derived from HSE06, and from the study of self-trapping (r²SCAN, with the carrier's self-interaction removed), with any spin-orbit correction predicts that Bi14MoO24 [P1] has a calculated band gap, with any spin-orbit shift, less the depth of the self-trapped hole's level of 2.06 eV.
derived from HSE06, and from the study of self-trapping (r²SCAN+rVV10, with the carrier's self-interaction removed), with any spin-orbit correction predicts that Cd2SnO4 [Pbam] has a calculated band gap, with any spin-orbit shift, less the depth of the self-trapped hole's level of 1.58 eV.
derived from HSE06, and from the study of self-trapping (r²SCAN, with the carrier's self-interaction removed), with any spin-orbit correction gives pretulite (ScPO₄) a calculated band gap, with any spin-orbit shift, less the depth of the self-trapped hole's level of 5.33 eV.
derived from HSE06, and from the study of self-trapping (r²SCAN, with the carrier's self-interaction removed), with any spin-orbit correction predicts that Ba₂HfO₄ [I4/mmm, tetragonal] has a calculated band gap, with any spin-orbit shift, less the depth of the self-trapped hole's level of 3.43 eV.
derived from HSE06, and from the study of self-trapping (r²SCAN+rVV10, with the carrier's self-interaction removed), with any spin-orbit correction predicts that Mg2GeO4 [Fd-3m] has a calculated band gap, with any spin-orbit shift, less the depth of the self-trapped hole's level of 3.39 eV.
derived from HSE06, and from the study of self-trapping (r²SCAN+rVV10, with the carrier's self-interaction removed), with any spin-orbit correction predicts that NaSH [P2₁/m, monoclinic] has a calculated band gap, with any spin-orbit shift, less the depth of the self-trapped hole's level of 2.52 eV.
derived from HSE06, and from the study of self-trapping (r²SCAN+rVV10, with the carrier's self-interaction removed), with any spin-orbit correction predicts that TeSeO₄ [Cc, monoclinic] has a calculated band gap, with any spin-orbit shift, less the depth of the self-trapped hole's level of 2.73 eV.
derived from HSE06, and from the study of self-trapping (r²SCAN, with the carrier's self-interaction removed), with any spin-orbit correction predicts that hexagonal BaAl₂O₄ [P6₃, hexagonal] has a calculated band gap, with any spin-orbit shift, less the depth of the self-trapped hole's level of 3.62 eV.
derived from HSE06, and from the study of self-trapping (r²SCAN, with the carrier's self-interaction removed), with any spin-orbit correction gives X2-Y₂SiO₅ [C2/c, monoclinic] a calculated band gap, with any spin-orbit shift, less the depth of the self-trapped hole's level of 3.96 eV.
derived from HSE06, and from the study of self-trapping (r²SCAN+rVV10, with the carrier's self-interaction removed), with any spin-orbit correction gives Rb₂(N₃)Br [P4/mbm, tetragonal] a calculated band gap, with any spin-orbit shift, less the depth of the self-trapped hole's level of 4.17 eV.
derived from HSE06, and from the study of self-trapping (r²SCAN, with the carrier's self-interaction removed), with any spin-orbit correction predicts that BaSrLuBiO6 [Pc] has a calculated band gap, with any spin-orbit shift, less the depth of the self-trapped hole's level of 2.19 eV.
derived from HSE06, and from the study of self-trapping (r²SCAN+rVV10, with the carrier's self-interaction removed), with any spin-orbit correction predicts that P₄N₃Cl₁₁ [R3, rhombohedral] has a calculated band gap, with any spin-orbit shift, less the depth of the self-trapped hole's level of 2.01 eV.